InAl2Ga2Sb5 (Imm2) was studied in r2SCAN+D4, where its hole effective mass (harmonic mean over directions) equals 0.120 mₑ and its median of the optical transition energies equals 3.538 eV.